First-principles data

interstitial H in amorphous InGaZnO4 of low density (5.24 g/cm³) was studied in HSE (remark: a learned potential made the glass; not checked against measurements), where its standard deviation over sites of the lowest single-hop barrier for proton transfer to another O, charge +1 equals 0.32 eV.